Simulation summary

With PBEsol+DMFT at 600 K with a fixed double counting, we obtain for Ti3V2Fe10Sn2Ge2Sb (I4/mmm, No. 139) (double counting: fixed, bands: pbesol, kelvin: 600) a minimum of the magnetic-ion character at the VBM and at the CBM (DMFT, 0 if gapless or if the gap is set by a wide band) of 0.00 %.